Computed values

- CdRh2O4 (No. 227), neutral antisite Rh on the Cd sublattice, 28-atom cell: PBEsol net spin moment of the cell 3 μB, largest spin moment on one atom 1.703 μB
- SiO2 (No. 182), Be substitutional on Si, 1 in 12: PBEsol net spin moment of the cell 2 μB
- α-TeO2 (P41212), H substituting for O, 1 in 16: r2SCAN net spin moment of the cell 1 μB
- stannite Cu2HgGeS4, Pd substitutional on Cu, 1 in 8: r2SCAN (remark: doubtful) net spin moment of the cell 0.407 μB, largest spin moment on one atom 0.177 μB
- Fe2O3 (R-3c), Al substituting for Fe, 1 in 16: HISS net spin moment of the cell 43 μB, largest spin moment on one atom 4.209 μB
- hexagonal GeSb4Te7, Pt substitutional on Sb (site 1 of 2), 1 in 16: mBEEF net spin moment of the cell 0.990 μB, largest spin moment on one atom 0.208 μB
- Rb2PtAs2 (No. 15), neutral Li interstitial, 30-atom cell: r2SCAN net spin moment of the cell 1 μB, largest spin moment on one atom 0.153 μB
- SiBi4Se7 (No. 164), Ge substitutional on Bi (site 1 of 2), 1 in 12: PBEsol (remark: doubtful) net spin moment of the cell 0.052 μB, largest spin moment on one atom 0.002 μB
- MgZn2O3 (No. 164), neutral Zn vacancy, 24-atom cell: PBEsol net spin moment of the cell 1.999 μB, largest spin moment on one atom 0.242 μB
- AgBiW2O8 (I-4), neutral H interstitial, 24-atom cell: r2SCAN-L net spin moment of the cell 1 μB, largest spin moment on one atom 0.718 μB
- Ba2BiTaO6 (R-3), Zn substituting for Bi, 1 in 4: r2SCAN+rVV10 (remark: doubtful) net spin moment of the cell 0.341 μB, largest spin moment on one atom 0.018 μB
- Rb2KVOF5 (No. 107), Ba substitutional on Rb, 1 in 6: BLYP net spin moment of the cell 4 μB, largest spin moment on one atom 1.354 μB
- KScS2 (No. 166), P substitutional on S, 1 in 14: vdW-DF net spin moment of the cell 1 μB, largest spin moment on one atom 0.591 μB
- chalcopyrite AgAlTe2, Ru substitutional on Ag, 1 in 8: PBEsol (remark: doubtful) net spin moment of the cell 0.185 μB, largest spin moment on one atom 0.091 μB
- K3B6O10Br (R3m), Sr substituting for K, 1 in 6: r2SCAN net spin moment of the cell 1 μB, largest spin moment on one atom 0.121 μB
- CrAu12In3 (P4/mmm), neutral In vacancy (site 1 of 2), 32-atom cell: HSE06 (remark: doubtful) net spin moment of the cell 8.963 μB
- K2NaAg3C6N6 (No. 162), neutral Ag vacancy, 36-atom cell: r2SCAN+rVV10 net spin moment of the cell 1 μB, largest spin moment on one atom 0.192 μB
- LiNbO3-type MgTiO3, Fe substitutional on Mg, 1 in 8: LDA+U net spin moment of the cell 3.998 μB, largest spin moment on one atom 3.760 μB
- In2Al3N5 (C2), Zn substituting for Al (site 1 of 2), 1 in 9: r2SCAN net spin moment of the cell 1 μB, largest spin moment on one atom 0.195 μB
- ivsite (Na3HS2O8), N substitutional on O (site 2 of 8), 1 in 32: r2SCAN net spin moment of the cell 1 μB, largest spin moment on one atom 0.298 μB
- NaNb3O8 (No. 59), Hf substitutional on Nb (4-fold site), 1 in 12: r2SCAN+D3(BJ) net spin moment of the cell 1 μB, largest spin moment on one atom 0.394 μB
- Mg2CdHgSe4 (No. 121), Bi substitutional on Se, 1 in 16: DD-r2SCANH (remark: doubtful) net spin moment of the cell 1 μB, largest spin moment on one atom 0.322 μB
- SrSiO3 (No. 221), Zr substitutional on Sr, 1 in 8: r2SCAN (remark: doubtful: the moment doesn't fit the electron count, so bands are partly filled on this k-mesh) net spin moment of the cell 1.514 μB, largest spin moment on one atom 1.130 μB
- MgZrSi2O7 (No. 5), neutral Si vacancy, 33-atom cell: r2SCAN net spin moment of the cell 4 μB, largest spin moment on one atom 0.749 μB
- La4Ti3O12 (No. 148), K substitutional on La (6-fold site), 1 in 8: PBEsol net spin moment of the cell 1.998 μB, largest spin moment on one atom 0.160 μB
- Rb2AgCrCl6 (No. 225), neutral Ag vacancy, 40-atom cell: BEEF-vdW net spin moment of the cell 11 μB, largest spin moment on one atom 2.822 μB
- Zr3GeO8 (No. 121), Ca substitutional on Zr (8-fold site), 1 in 6: MS1 net spin moment of the cell 1.999 μB, largest spin moment on one atom 0.239 μB
- AgNCO (No. 63), Cr substitutional on Ag, 1 in 8: LDA (remark: doubtful: the moment doesn't fit the electron count, so bands are partly filled on this k-mesh) net spin moment of the cell 4.59 μB, largest spin moment on one atom 3.773 μB
- CaGeO3 (No. 148), neutral Ge vacancy, 40-atom cell: MS1 net spin moment of the cell 4 μB, largest spin moment on one atom 0.571 μB
- Ag2CdGeS4 (No. 31), P substitutional on S (site 1 of 3), 1 in 16: LDA (remark: doubtful: the moment doesn't fit the electron count, so bands are partly filled on this k-mesh) net spin moment of the cell 0.855 μB, largest spin moment on one atom 0.417 μB
- FeCo4Ga3 (P4/mmm), neutral Co-on-Ga antisite (8-fold site), 32-atom cell: r2SCAN (remark: doubtful) net spin moment of the cell 29.86 μB
- CaV2O5 (Pmmn), N substituting for O (next to 1 V), 1 in 20: PBEsol+U (remark: not the ground state) net spin moment of the cell 7 μB, largest spin moment on one atom 1.020 μB